- monoclinic GeHfSiO<sub>6</sub> (space group P2): PBEsol atomic volume 18 A^3/atom
- tetragonal Co<sub>3</sub>S<sub>4</sub> (space group I4<sub>1</sub>/amd), neutral native sulfur interstitial (S<sub>i</sub>), 28-site supercell, μ_Co at the Co-rich limit: PBEsol defect formation energy 3.4 eV
- Ge3N4 (space group I-43d): PBE calculated E<sub>gap</sub> 2.0 eV
- (010)-oriented orthorhombic Al<sub>2</sub>InGaTe<sub>3</sub>Se surface (space group Immm), 14.6 Å thick: PBEsol calculated E<sub>gap</sub> 0.0 eV
- (11-20)-oriented rhombohedral MgCdTe<sub>2</sub> surface (space group R3m), 7.0 Å thick: PBE mean nearest-neighbour distance 2.784 Å, film thickness t from the outermost nuclear positions 5.049 Å, shortest nearest-neighbor distance 2.755 Å
- vulcanite (CuTe), sheet, 4 ML: PBE+D3(BJ) cleavage energy E<sub>cl</sub> 0.7 J/m²
- gray selenium (Se), tellurium at a substitutional site (TeSe), 1 out of 27: PBE+D3(BJ) calculated largest energy gap near the Fermi level 0.292 eV, calculated HOMO-LUMO gap 0.292 eV [measured: undoped Se (P3121): band gap 1.8 eV (0 K)]
- tetragonal WMoO<sub>6</sub> (space group P4mm), niobium on the tungsten site (NbW), 1 out of 4: rev-vdW-DF2 (remark: doubtful) total spin moment per cell 0.111 μB, highest spin moment of any atom 0.008 μB
- monoclinic Bi<sub>2</sub>Br<sub>3</sub>I<sub>3</sub> (space group Cm), sheet, 2 ML: PBE (remark: doubtful) ionization potential (IP) 6.4 eV
- 2H-WS<sub>2</sub> (space group P6<sub>3</sub>/mmc), neutral tungsten antisite on the sulfur site (WS), cell size N<sub>atoms</sub> = 24: LDA total spin moment per cell 2 μB, highest spin moment of any atom 1.459 μB
- orthorhombic RuNbO<sub>4</sub> (space group Cmmm): MACE-MPA-0 (machine-learned potential) G<sub>H</sub> 58.82 GPa, isotropic Young's modulus in the Voigt–Reuss–Hill (VRH) scheme 160.9 GPa
- tetragonal Si<sub>3</sub>C<sub>2</sub>Ge (space group I-4m2): SevenNet-l3i5 (machine-learned potential) (remark: doubtful: it relaxed to a cell whose proportions differ from the given one's by over 8%) ΔE<sub>f</sub> 0.0 eV atom⁻¹
- (010)-oriented orthorhombic TiO<sub>2</sub> surface (space group Pnma), 7.5 Å thick: PBE ionization potential (IP) 7.8 eV [measured: TiO2 (phase not stated): ionisation energy 7.3 eV]
- BiInSb2Te6 (space group Cm), sheet, 1 layer: r2SCAN+rVV10 (remark: doubtful) electron affinity 4.6 eV
- (100)-oriented FeB-type HfSi surface, 13.8 Å thick: PBEsol D(E) averaged from about 0.2 eV below to about 0.2 eV above E<sub>F</sub> 0.438 states/eV per atom
- monoclinic Al<sub>3</sub>AsSb<sub>2</sub> (space group Cm), neutral arsenic antisite on the antimony site (AsSb), 30-atom cell, chemical potentials of the pure elements: r2SCAN defect formation energy -0.6 eV